First-principles data

Crystal, Space group, Method, Average Bader charge of Ni [e], Average Bader charge of Au [e], Average Bader charge of Si [e]
Ni₂AuSi₄, #166, r²SCAN, -0.93, -0.56, 0.61